First-principles data

SrAgAl2Si in Imm2, (100) surface, 4.2 Å film / HSE / DOS near E_F (about ±0.2 eV) 0.358 states/eV per atom
hexagonal GdPt₂In in P6₃/mmc, (101̄0)-oriented surface, 3.9 Å film / GGA-PBEsol / DOS near E_F (about ±0.2 eV) 0.993 states/eV per atom / maximum atom-resolved spin moment 6.922 Bohr magnetons
tetragonal BaNiSnGe₂ in I4mm, (100)-oriented surface, 6.9 Å film / HSE / DOS near E_F (about ±0.2 eV) 0.435 states/eV per atom
orthorhombic Rh₅Si₃ in Pbam, (010)-oriented surface, 15.2 Å film / GGA-PBEsol / DOS near E_F (about ±0.2 eV) 0.586 states/eV per atom